1. In4Se3S (Cm), sheet, 1 layer: PBE+D3(BJ) mean NN distance 2.616 Å, distance between the outermost atomic planes 5.436 Å, a 3.988 Å, b-axis lattice constant 6.903 Å